Calculated properties

1. hexagonal TiIrGe (titanium iridium germanide) (P-62c), Pb_Ge center, substituted fraction x = 1/12: r²SCAN+SOC (remark: doubtful: it includes the strain energy of another functional's geometry) substitution energy 1.67 eV
2. trigonal LuPdAs (lutetium palladium arsenide) (P31m), Au_Pd center, substituted fraction x = 1/9: AM05 (remark: doubtful: it includes the strain energy of another functional's geometry) substitution energy 1.07 eV